Simulation summary

According to PBE, Cu2Co3 in P-3m1 has a calculated density of 7.926 g cm⁻³, an average nearest-neighbor distance ⟨dNN⟩ of 2.353 Å, a unit-cell parameter a of 3.897 Å, a cell parameter along the c axis of 4.841 Å and an average distance from the Co site to its first coordination shell of 2.555 Å.
At the PBE level, the W-Fe-Al compound WFe₂Al in Fm-3m (remark: not the ground state) shows a calculated density of 10.62 g cm⁻³, an average nearest-neighbor distance ⟨dNN⟩ of 2.540 Å, a unit-cell parameter a of 5.865 Å and an avg. NN distance at the W site (8 neighbors) of 2.540 Å.
At the r2SCAN level, CdZnO2 in P3m1 shows a calculated density of 6.197 g cm⁻³, an average nearest-neighbor distance ⟨dNN⟩ of 2.021 Å, a unit-cell parameter a of 3.390 Å, a cell parameter along the c axis of 5.648 Å and a shortest interatomic distance involving Cd of 2.165 Å.
At the PBE level, stannite CuZn₂InSe₄ shows a calculated density of 5.287 g cm⁻³, an average nearest-neighbor distance ⟨dNN⟩ of 2.479 Å, a unit-cell parameter a of 5.808 Å, a cell parameter along the c axis of 11.64 Å and an avg. NN distance at the In site (4 neighbors) of 2.638 Å.
At the PBE level, CrVO3 in R3c shows a calculated density of 5.065 g cm⁻³, an average nearest-neighbor distance ⟨dNN⟩ of 1.988 Å, a unit-cell parameter a of 5.038 Å, a cell parameter along the c axis of 13.51 Å and an avg. NN distance at the V site (6 neighbors) of 2.011 Å.
At the PBE level, chromium manganese selenide (CrMnSe₂) in P4/mmm shows a calculated density of 5.703 g cm⁻³, an average nearest-neighbor distance ⟨dNN⟩ of 2.677 Å, a unit-cell parameter a of 3.786 Å, a cell parameter along the c axis of 5.381 Å and an avg. NN distance at the Se site (6 neighbors) of 2.682 Å.
At the r2SCAN level, strontium tin titanium oxide (Sr₂SnTiO₆) in Pmm2 shows a calculated density of 5.692 g cm⁻³, an average nearest-neighbor distance ⟨dNN⟩ of 2.107 Å, a unit-cell parameter a of 3.997 Å, a lattice constant b of 7.957 Å, a cell parameter along the c axis of 4.016 Å and an avg. NN distance at the Sn site (6 neighbors) of 2.021 Å.
According to r2SCAN, the Nb-Mo-Ni compound NbMoNi₆ in P-6m2 has a calculated density of 9.511 g cm⁻³, an average nearest-neighbor distance ⟨dNN⟩ of 2.502 Å, a unit-cell parameter a of 5.057 Å, a cell parameter along the c axis of 4.266 Å and an avg. NN distance at the Ni site (12 neighbors) of 2.555 Å.
According to PBEsol, Mn2RuNbO6 in R3 (remark: not the ground state) has a calculated density of 6.133 g cm⁻³, an average nearest-neighbor distance ⟨dNN⟩ of 1.999 Å, a unit-cell parameter a of 5.165 Å, a cell parameter along the c axis of 14.06 Å and an avg. NN distance at the Ru site (6 neighbors) of 2.033 Å.
According to PBEsol, ordered VSe₀.₅Te₀.₅ in P-6m2 (remark: not the ground state) has a calculated density of 6.884 g cm⁻³, an average nearest-neighbor distance ⟨dNN⟩ of 2.608 Å, a unit-cell parameter a of 3.787 Å, a cell parameter along the c axis of 5.991 Å and an avg. NN distance at the Te site (6 neighbors) of 2.745 Å.
At the LDA level, MnCrGe2 in Fm-3m shows a calculated density of 8.562 g cm⁻³, an average nearest-neighbor distance ⟨dNN⟩ of 2.514 Å, a unit-cell parameter a of 5.805 Å and an avg. NN distance at the Ge site (8 neighbors) of 2.514 Å.
At the PBE level, Nb3CrO8 in Immm shows a calculated density of 5.525 g cm⁻³, an average nearest-neighbor distance ⟨dNN⟩ of 2.006 Å, a unit-cell parameter a of 5.962 Å, a lattice constant b of 6.750 Å, a cell parameter along the c axis of 6.852 Å and an avg. NN distance at the Nb site (6 neighbors) of 2.039 Å.